First-principles data

PBEsol run on Ta (tantalum) [Im3̄m, no. 229], cobalt replacing tantalum at the 71-degree mixed (1/2)⟨111⟩ dislocation, dislocation with b = 1/2⟨111⟩ lying along ⟨111⟩ in the (110) slip plane, defect–image distance 8.5 Å along the line finished: distance from Co to its nearest atom (in the bulk) = 2.77 Å, Löwdin charge of Co (in the bulk) = 0.42 e
rev-vdW-DF2//r2SCAN+rVV10 run on 4H-SiC(0001), with one H on each top Si atom, after adsorbing 6.1 HF per nm², reaction HF(g) → HF(surface, split or whole), 0.98 nm² cell (remark: r2SCAN+rVV10 missed its lab check on metals; a rebuilt layer, which a real surface needn't reach; on the hexagonally stacked one of this polytype's two terraces) finished: mean reaction energy (from zero up to this coverage) = -0.97 eV, mean reaction energy (from 4.1 per nm² up to this coverage) = -1.02 eV
HSE06 on r2SCAN geometries run on amorphous In-Zn mixed oxide with a molar In-to-Zn ratio of 1:3, O atom (bonded to 4 Zn; 3.89 Å from the defect) at an O vacancy (charge +2; the missing O was bonded to 4 Zn; nearest metals Zn at 1.5 Å, Zn at 1.9 Å, Zn at 2.8 Å, Zn at 2.9 Å and Zn at 3.0 Å) (remark: such values missed their lab check; a learned potential made the glass; includes a lasting rearrangement of the glass) finished: quadrupole coupling C_Q of ¹⁷O = 1.22 MHz
RPBE run on Mo substituting for Si at the coincidence interface of C54 TiSi2(001) with Si-terminated 3C-SiC(111), one solute atom per 0.59 nm², matched at 3:7 surface cells, rotated by 10.7°, SiC strained by 1.6% and 1%, with a the shortest axis and c the longest (remark: not checked against measurements; an idealized interface, with no sites tried inside the SiC) finished: segregation energy from a substitutional site in bulk TiSi2 (negative if bound) (most stable site) = -2.63 eV
r2SCAN run on Ni solute at the (112̄4)[11̄00] symmetrical tilt grain boundary in hcp Ru, solute on the Ru site 1.2 Å away from the interface plane, boundary area of 0.65 nm² per solute atom (remark: this method missed its lab check) finished: segregation energy from a substitutional site in bulk Ru (negative if bound) = -0.37 eV
transition-state theory on rev-vdW-DF2//r2SCAN+rVV10 run on clean Si(111) (2×2) surface with adatoms and rest atoms, etch step CH2F2(g) → CH2F (on 1 Si) + F (on 1 Si) (CH2F2 breaking its C-F bond), A = 1.54 nm² per surface cell (remark: not checked against measurements) finished: log10 of the rate of crossing the barrier in s⁻¹ (from the gas at 1 Torr, per free site, 25 °C) = -7.1, log10 of the rate of crossing the barrier in s⁻¹ (from the gas at 1 Torr, per free site, 250 °C) = -3.3, log10 of the rate of crossing the barrier in s⁻¹ (from the gas at 1 Torr, per free site, 600 °C) = -1.0, log10 of the rate constant of crossing the barrier in s⁻¹ (from the adsorbed state, 25 °C) = -0.8, log10 of the rate constant of crossing the barrier in s⁻¹ (from the adsorbed state, 250 °C) = 4.4, log10 of the rate constant of crossing the barrier in s⁻¹ (from the adsorbed state, 600 °C) = 7.3
ωB97M-V/SMD//B3LYP-D4 run on the aqueous cleavage of the Si-N bond of Si(OH)3-N(CH3)SiH3 (a cluster model of SiCN) by F⁻, 3 further explicit waters, etchant at 1 mol/L, associative path (remark: this method missed its lab check) finished: Gibbs energy of the reactant complex relative to the separated reactants (25 °C) = 15.5 kJ/mol, Gibbs energy of the first transition state relative to the separated reactants (Si-F forms, 25 °C) = 46.4 kJ/mol, Gibbs energy of the first intermediate relative to the separated reactants (adduct, 25 °C) = 33.3 kJ/mol, Gibbs energy of the second transition state relative to the separated reactants (H transfer, 25 °C) = 61.6 kJ/mol, Gibbs energy of the second intermediate relative to the separated reactants (adduct, 25 °C) = 47.1 kJ/mol, Gibbs energy of the third transition state relative to the separated reactants (H transfer, 25 °C) = 51.6 kJ/mol
r2SCAN run on MoN (molybdenum mononitride) [Pnma, no. 62], solute Au atoms, element-rich limits at μi = μi(pure element) or where a vacancy formation energy reaches zero, other compounds neglected (remark: this method missed its lab check; the perfect host can distort, which makes this less sure; this route is in doubt) finished: equilibrium activation energy of diffusion by Mo vacancies, from its most stable site (Mo-rich) = 3.10 eV, equilibrium activation energy of diffusion by Mo vacancies, from its most stable site (N-rich) = 2.08 eV
ωB97M-V/SMD//B3LYP-D4 run on the intermediate in the aqueous cleavage of the Si-N bond of Si(NH2)3-NH2 (a cluster model of silicon nitride) by OH⁻, no further explicit waters, etchant at 1 mol/L, associative path; at this point: adduct finished: Si-N Wiberg bond order (bond to the leaving group) = 0.72, intrinsic atomic orbital charge on the central Si = 1.68 e, intrinsic atomic orbital charge on the leaving N = -1.06 e, Si-O Wiberg bond order (new bond) = 0.48
rev-vdW-DF2 run on adsorbed CCHCHCHCC on Pt(111) finished: net Bader charge on the adsorbate = -0.27 e, work function change on adsorption (one adsorbate per 1.29 nm²) = -0.90 eV, highest harmonic wavenumber of the adsorbate = 3092 cm-1
ωB97X-D3(BJ) run on transition state of the gas-phase protolysis Si(CH3)3(N(CH3)2) + CH3C(O)OH → Si(CH3)3(OC(CH3)(O)) + HN(CH3)2, on the singlet surface finished: magnitude of the imaginary frequency = 91 cm-1, total Hirshfeld charge on the first reactant's atoms = 0.15 e
LAK with a full core hole on r2SCAN geometries run on glassy In₂O₃, O atom (neighbours In at 2.08 Å (which has 4 O), In at 2.11 Å (5 O), In at 2.17 Å (6 O)), undefected host, quenched structure no. 7, broadening width 1 eV, energies corrected to reproduce the experimental peak in ZnO (remark: such values missed their lab check; a learned potential made the glass) finished: onset of the O K-edge absorption (where the cross-section reaches 0.25 Mb) = 530.96 eV, centroid of the O K-edge absorption (over 528 to 548 eV) = 537.76 eV, peak energy of the O K-edge absorption (1st of 3 peaks) = 533.2 eV, peak energy of the O K-edge absorption (2nd of 3 peaks) = 537.5 eV, peak energy of the O K-edge absorption (3rd of 3 peaks) = 546.3 eV
r2SCAN run on an O vacancy with added 2 F near the interface of monoclinic HfO2(001) on amorphous SiO2, 6.2 Å into the amorphous SiO2 from interface 1 (remark: one site in one model; not checked against measurements) finished: passivation reaction energy (negative if exothermic) exchanging atoms with F2 molecules (Fermi level at mid-gap of monoclinic HfO2) = -9.03 eV, passivation reaction energy (negative if exothermic) from 2 HF, releasing H2 (Fermi level at mid-gap of monoclinic HfO2) = -3.40 eV
r2SCAN+rVV10//rev-vdW-DF2 run on the reaction Ir(EtCp)(cod)* → Ir(cyclo[C(CHCH3)CHCHCHCH])(cod)* + H* on Ir(211) precovered with 5.5 H per nm², 1.82 nm² cell, cod: 1,5-cyclooctadiene (remark: the same calculation in rev-vdW-DF2 missed its lab check on clean surfaces' barriers; the clean surface was searched harder than the layer) finished: energy of the transition state less that on the clean surface, both relative to the gas = 1.36 eV
r2SCAN+rVV10 run on bare θ-TaN(0001), ending in Ta, surface Ta atom (bonded to 3 N, and to 2 O of the adsorbate; level with the adsorbate-free surface's top heavy atom; one of 3 alike) beside reacted RuO4 (split into Ru (on Ta) and 4 × O (on Ta)), at a coverage of 1.12/nm² (remark: the surface is metastable, as it has a lower form; other products may be lower) finished: shortest bond length Ta-N = 2.22 Å, longest bond length Ta-N = 2.26 Å, shortest bond length Ta-O (to the adsorbate) = 2.06 Å, longest bond length Ta-O (to the adsorbate) = 2.08 Å
PW6B95-D3(BJ)//ωB97X-D3(BJ) run on gas-phase ligand-exchange reaction MoOCl₄ + GeH₄ → MoH(O)Cl₃ + GeH₃Cl (remark: not checked against measurements) finished: reaction enthalpy at 298 K = -11.0 kJ/mol
transition-state theory on HSE06-D3(BJ)//r2SCAN+rVV10 run on NH₂-terminated α-cristobalite SiO₂(101) at 4.9 NH₂ nm⁻², etch step (*O)2SiF2 + HCl(g) → (*O)SiClF2 + *OH (HCl breaking the Si-O back bond; once the site has reacted with 1 HF), 1.63 nm² slab model (remark: r2SCAN+rVV10 missed its lab check on barriers; the surface is metastable, as it has a lower form) finished: log10 of the rate of crossing the barrier in s⁻¹ (from the gas at 1 Torr, per free site, 250 °C) = -7.9, log10 of the rate of crossing the barrier in s⁻¹ (from the gas at 1 Torr, per free site, 600 °C) = -3.9
PBEsol on r2SCAN geometries run on fluorinated monoclinic HfO₂ (1̄11) with 18.3 fluorine atoms per square nanometre, after 4.6 replacements per square nanometre of an O atom by 2 fluorine atoms, one impact of a neutral 25 eV Ar atom, polar angle 0°, aim 0.1 Å from highest Hf, trajectory clearing an F at 1.2 Å above the top by 1.35 Å and an F at 1.0 Å above the top by 1.67 Å, T_slab = 0 K (remark: not checked against measurements; one trajectory, not a mean) finished: lasting energy change (of the relaxed slab and whatever left it, at rest, over the untouched slab and the free projectile) = 1.61 eV
HSE06 run on interstitial oxygen near the interfaces of a HfO₂/SiO₂ bilayer dielectric on Si(110), 0.4 Å into the Si from interface 1, the upper (110) face of Si against SiO2, bonded to 2 Si at charge 0 (remark: one site in one model) finished: net spin moment (charge state 0) = 0.00 μB, length of the O atom's shortest bond, to Si (charge state 0) = 1.609 Å, intrinsic atomic orbital (IAO) charge of the O atom (charge state 0) = -0.91 e
G0W0@ωB97X-D3(BJ)//ωB97X-D3(BJ) run on gaseous IrOCl4, name: tetrachlorooxoiridium (remark: not checked against measurements) finished: binding energy of occupied level 13 (counted from the highest, with levels of like energy grouped) = 15.9 eV, binding energy of occupied level 14 (counted from the highest, with levels of like energy grouped) = 16.2 eV, binding energy of occupied level 15 (counted from the highest, with levels of like energy grouped) = 17.0 eV, binding energy of occupied level 16 (counted from the highest, with levels of like energy grouped) = 17.1 eV, binding energy of occupied level 17 (counted from the highest, with levels of like energy grouped) = 17.3 eV, binding energy of occupied level 18 (counted from the highest, with levels of like energy grouped) = 17.5 eV
r2SCAN + T-matrix and Boltzmann transport run on C [Fd-3m], Se on C's site, charge +1, 1 unpaired electron, no free-carrier scattering, 1e20 defects/cm³, 300 K, relaxation-time approximation (remark: this method missed its lab check on dopants that give free carriers; leaves out scattering by the defect's spin or reorientation) finished: phonon frequency (below which 50% of the heat is carried) = 9.4 THz, phonon mean free path (below which 50% of the heat is carried) = 100 nm
HSE06 ΔSCF on r2SCAN geometries run on amorphous In-Zn oxide (In:Zn = 5:1), In atom (with a share of the trapped electrons; neighbours O at 2.11, 2.16, 2.34 and 2.53 Å; nearest metal In at 3.01 Å; 1.76 Å from the defect) at an O vacancy (charge 0; the missing O was bonded to 3 In; nearest metals In at 1.8 Å, In at 1.9 Å, In at 2.4 Å, Zn at 3.0 Å and In at 3.8 Å) (remark: not checked against measurements; a learned potential made the glass) finished: core-level In 3d binding-energy shift (relative to its element's mean in the defect-free film) = -0.41 eV
r2SCAN-D4/SMD//B3LYP-D4 with no outer waters and a literature proton hydration energy run on ionization equilibrium [Cr(C₃H₂O₄)(H₂O)₄]⁺ ⇌ H⁺ + [Cr(C₃H₂O₄)(OH)(H₂O)₃] in aqueous media, ligand, in any protonation state: malonate (remark: the same calculation in ωB97M-V/SMD missed its lab check; the method's mean absolute error on like measurements is 4.0 log units) finished: pKa at 25 °C = 1.5
TASK on r2SCAN geometries run on Te-doped AlSb (F-43m, 6.25% of Sb sites substituted, 1.1×10²¹ cm⁻³), periodic dopant array, charge state q = 0, cell fixed to the undoped r2SCAN+rVV10 lattice, no SOC (remark: not checked against measurements) finished: shift on doping of the lowest level into which the conduction band edge splits = -0.144 eV, spectral weight of the lowest level into which the conduction band edge splits = 85 %, shift on doping of the second-lowest level into which the conduction band edge splits = 0.105 eV, spectral weight of the second-lowest level into which the conduction band edge splits = 13 %
PBEsol run on Nd/Al co-doped BaTiO₃ perovskite (1 Nd replacing Ba and 1 Al replacing Ti per 8 f.u.), single SQS cell clamped at its stress-free shape and volume, R3m space group, pseudocubic setting with a ≤ b ≤ c, one domain, T = 0 K (remark: the same calculation in r2SCAN+rVV10 missed its lab check; the cell is polar, so this may be a frozen ferroelectric's response) finished: mean static permittivity = 101, static permittivity along a = 101, static permittivity along b = 101, static permittivity along c = 101
r2SCAN run on α-In₂Se₃-type In₂Te₃ monolayer, in a form that is polar, but stacked as AbBaC, on its own relaxed lattice (remark: not checked against measurements) finished: energy relative to the polar form = 9.51 meV per 5-atom cell
BEEF-vdW on rev-vdW-DF2 geometries run on bare rutile GeO₂(110), ordered monolayer of the carboxylic acid C9H18O2 (R-COOH → RCOO* + H*, R = octyl, H* on a surface anion) (remark: not checked against measurements; sensitive to the slab's thickness; a small difference, which magnifies errors; at one density or more, protons moved, so the layer isn't quite the equation's product) finished: reaction energy per added molecule (on going from 3.74 to 4.20 per nm², negative if favourable) = 1.4 eV
LAK on r2SCAN geometries run on amorphous InGaZnO_x (In/Ga/Zn molar ratio 5/1/3), O atom (bonded to 1 In and 3 Zn; to 1 In and 2 Zn without the defect; 2.21 Å from the defect) at an O vacancy (charge +2; the missing O was bonded to 2 In and 2 Zn; nearest metals In at 2.1 Å, Zn at 2.4 Å, In at 2.5 Å, Zn at 2.7 Å and Zn at 2.9 Å) (remark: such values missed their lab check; a learned potential made the glass; includes a lasting rearrangement of the glass) finished: quadrupole coupling C_Q of ¹⁷O = -1.44 MHz
PBEsol on HSE06 geometries run on nitrided SiO₂ on Si₀.₇₅Ge₀.₂₅(110) strained to the Si lattice constant, N dangling bond (backed by two Si) with O in place of the N (charge 0; 0.1 Å into the amorphous SiO2 from the interface; nearest its centre are O at 0.0 Å, Si at 1.6 Å and Si at 1.6 Å) in a stack (remark: atoms' shifts narrowly missed their lab check; one small model of the interface) finished: initial-state Ge 2p binding-energy shift caused by the defect (one atom 3.9 Å from the defect's centre) = 0.02 eV, initial-state Si 2p binding-energy shift caused by the defect (one atom 3.9 Å from the defect's centre) = 0.00 eV
r2SCAN run on cubic indium phosphide [F4̄3m, no. 216], Sn-Cd pair (Sn_In–Cd_In), most favourable atomic arrangement for each defect charge finished: lowest principal value of the elastic dipole (positive if it expands the crystal) (charge 0) = -0.2 eV, middle principal value of the elastic dipole (positive if it expands the crystal) (charge 0) = 0.0 eV, highest principal value of the elastic dipole (positive if it expands the crystal) (charge 0) = 0.0 eV
r2SCAN run on glassy Ga₂O₃, Ga atom (neighbours O at 1.86, 1.88, 1.89 and 1.92 Å; nearest metal Ga at 2.99 Å; 3.99 Å from the defect) at an O vacancy with one H 3.0 Å away (charge 0; as H on metal; the missing O was bonded to 3 Ga; the metals nearest to the vacant site are Ga at 1.2 Å, Ga at 1.8 Å, Ga at 2.5 Å, Ga at 3.1 Å and Ga at 3.2 Å) (remark: not checked against measurements; a learned potential made the glass; this method's Ga and In couplings were 30 to 70% too small in two measured radicals; the isotropic part lacks core polarization; this form is never the stable one in HSE06) finished: isotropic ⁶⁹Ga hyperfine coupling = 42.5 MHz, principal ⁶⁹Ga hyperfine value (smallest in size) = 40.2 MHz, principal ⁶⁹Ga hyperfine value (middle in size) = 41.1 MHz, principal ⁶⁹Ga hyperfine value (largest in size) = 46.1 MHz
r2SCAN on HSE06 geometries run on cubic Y2O3 [Ia-3], Al on Y's site, charge -1, spin 1/2, on the Y site with 6 O at a mean 2.28 Å, about C1 symmetry, nucleus: O with 1 Al at 1.85 Å and 3 Y at 2.42 to 2.47 Å, 2.47 Å from the atom with the most spin finished: quadrupole coupling eQVzz/h of ¹⁷O = -2.30 MHz, net spin on the atom (in its Voronoi cell) = 0.041 electrons